With hybrid DFT (HSE06), we obtain for Zn incorporated on the Mn sublattice (site 2 of 3) in monoclinic CrMn₄O₈ in C2/m (1 of 8 replaced) (remark: not the ground state) a D(E) averaged from about 0.4 eV below to about 0.4 eV above EF of 0.001 states/eV per atom, a M_tot per cell of 31 Bohr magnetons and a maximum local spin moment of 4.352 Bohr magnetons.

With optB86b-vdW, we obtain for monoclinic ordered Si₀.₅Ge₀.₅ (100) in C2 (12.3-Å-thick slab passivated with hydrogen) a valence band maximum below the vacuum level of 4.86 eV.

With DFT-PBEsol, we obtain for rhombohedral Cs₃F₄In in R3m an isotropic shear modulus μ (Hill approximation) of 8.83 GPa, a VRH-averaged elastic modulus E of 23.25 GPa, an elastic stiffness constant C11 of 33.19 GPa, an elastic stiffness constant C12 of 16.23 GPa, an elastic stiffness constant C13 of 15.38 GPa and an elastic stiffness constant C33 of 30.12 GPa.

With hybrid DFT (HSE06), we obtain for tetragonal TaTi (100) in P4/nmm (slab thickness = 8.2 Å) (remark: doubtful: it includes the strain energy of another functional's geometry) a specific surface energy of 2.01 J/m2.

With r²SCAN+rVV10, we obtain for orthorhombic As₂CrMo (010) in Pmc2₁ (slab thickness = 6.2 Å) a specific surface energy of 2.58 J/m2.

With DFT (r2SCAN), we obtain for MgHgTeSe in Pm an orientationally averaged effective hole mass (harmonic average) of 0.481 m_0, an isotropic shear modulus μ (Hill approximation) of 14.42 GPa, a VRH-averaged elastic modulus E of 38.94 GPa, a ΔE_mix vs. Pmn21 MgHgTe₂ and Pmn21 MgHgSe₂ of 14.48 meV/atom, a polycrystalline Poisson's ratio ν (Hill average) of 0.350 and a vL (polycrystal) of 3.295 km/s.

Calculations on the (101) surface of VMo4Si3 in I4/mcm (10.7 Å film) with DFT (r2SCAN) yield a specific surface energy of 2.55 J/m2.

With PET-OMAD-S (machine-learned potential), we obtain for orthorhombic CuTaV in Cmmm a ΔEf of 0.07 eV atom⁻¹.

Calculations on orthorhombic B₄CrW₃ (100) in Imm2 (slab thickness = 7.7 Å) with hybrid DFT (HSE06) yield a D(E) averaged from about 0.2 eV below to about 0.2 eV above EF of 0.446 states/eV per atom.

With DFT-PBEsol, we obtain for monoclinic BiGdS₃ in Cm a maximum local spin moment of 6.764 Bohr magnetons.

With hybrid DFT (HSE06), we obtain for orthorhombic ordered AgTe₀.₅S₀.₅ (100) in Cmc2₁ (slab thickness = 4.4 Å) a calculated E_gap of 2.03 eV.

Calculations on a freestanding sheet of S₄TeZr with DFT (LDA) yield a conduction band minimum below the vacuum level of 5.24 eV.

Calculations on a neutral C monovacancy in orthorhombic CGe₅Si₂ in Cmm2 (periodic cell with 32 atoms) with GFN1-xTB (tight binding) (remark: doubtful: a label or description may not fit the structure that was computed) yield a D(E) averaged from about 0.4 eV below to about 0.4 eV above EF of 0.359 states/eV per atom.

Calculations on monoclinic ordered Ir₂Si₀.₂₅Ge₀.₇₅ in Pm with DFT (r2SCAN) yield a cell volume per atom of 14.1 Å³ per atom.

Calculations on Nb incorporated on the Ta sublattice (site 1 of 2) in rhombohedral Ir₃Ta in R3̄m (1 of 12 replaced) with r²SCAN+SOC yield a substitution energy of 0.28 eV.

With DFT-PBEsol, we obtain for a neutral Ti monovacancy (site 1 of 2) in rhombohedral CrN₅Ti₄ in R3̄m (periodic cell with 40 atoms) a mean radial shift ⟨Δr⟩ of the defect's first neighbours (negative if inward) of 0.059 Å and a maximum host-atom displacement of 0.080 Å.

Calculations on a neutral Si monovacancy (site 2 of 3) in tetragonal AlLa₂Rh₃Si₄ in P4̄m2 (30-atom host supercell, chemical potentials taken from the elemental phases) with rev-vdW-DF2 (remark: doubtful: it includes the strain energy of another functional's geometry) yield a defect formation energy of 1.93 eV.

Calculations on Si incorporated on the Al sublattice in MAX-phase AlNTi₂ (dopant: Si, 25%) with HISS yield a D(E) averaged from about 0.4 eV below to about 0.4 eV above EF of 0.309 states/eV per atom.

With DFT-PBEsol, we obtain for tetragonal InNbTa (100) in I4mm (slab thickness = 5.2 Å) a vacuum work function of 3.57 eV.

Calculations on tetragonal SbY₂ in I4/mmm with DFT-PBEsol yield a bulk modulus of 68 GPa.

With hybrid DFT (HSE06), we obtain for Ba2Cd2Sb3 in C2/m a calculated largest Eg near the Fermi energy of 0.477 eV and a calculated gap between the highest occupied and lowest unoccupied levels of 0.477 eV.

With DFT (r2SCAN), we obtain for a neutral Sr-on-Au antisite defect in tetragonal AuSr₂ in I4/mcm (24-site supercell, μ_Au at the Au-rich limit) a defect formation energy of 3.77 eV.

Calculations on the (10-10) surface of YNb2B6 in P6/mmm (4.7 Å film) with DFT (r2SCAN) yield a specific surface energy of 3.85 J/m2.

With DFT (r2SCAN), we obtain for Ti incorporated on the Al sublattice (site 2 of 2) in rhombohedral Al₆GaP₇ in R3 (1 of 12 replaced) a unit cell dimension a of 10.27 Å, a c lattice constant of 9.502 Å, an average nearest-neighbor distance at the 4-coordinate dopant site of 2.438 Å and a volumetric strain based on volume per atom of 0.922 %.

Calculations on Ge incorporated on the P sublattice (site 1 of 3) in trigonal Ga₂In₂P₃Sb in P3m1 (1 of 12 replaced) with r²SCAN+SOC (remark: doubtful) yield a substitution energy of 1.17 eV.

With DFT (LDA), we obtain for tetragonal AuHfPt₂ (110) in P4/mmm (slab thickness = 9.7 Å) a vacuum work function of 5.12 eV.

Calculations on the (11-20) surface of SrCaAu2Zn2 in P-3m1 (11.3 Å film) with r²SCAN+SOC yield a vacuum work function of 3.34 eV.

Calculations on rhombohedral ClF₂Na (101̄0) in R3̄m (slab thickness = 8.6 Å) with DFT (LDA) yield a valence band maximum below the vacuum level of 6.90 eV.

With hybrid DFT (HSE06), we obtain for orthorhombic CHf₂N₂Nb₂ in Imm2 a D(E) averaged from about 0.2 eV below to about 0.2 eV above EF of 0.258 states/eV per atom.

Calculations on monoclinic GeSn₅V₃ in C2 with DFT (r2SCAN) yield a D(E) averaged from about 0.4 eV below to about 0.4 eV above EF of 0.417 states/eV per atom, a degree of spin polarisation around EF of -13.78 %, an isotropic shear modulus μ (Hill approximation) of 61.97 GPa, a VRH-averaged elastic modulus E of 155.1 GPa, a maximum local spin moment of 1.462 Bohr magnetons and a ΔE_mix vs. P6222 VGe₂ and P6222 VSn₂ of 32.14 meV/atom.

Calculations on orthorhombic Pd₅Rh (010) in Cmmm (slab thickness = 17.4 Å) with WC yield a D(E) averaged from about 0.2 eV below to about 0.2 eV above EF of 2.090 states/eV per atom.

With hybrid DFT (HSE06), we obtain for tetragonal HfIn₄N₈Zr₃ in I4mm a calculated E_gap of 0.00 eV.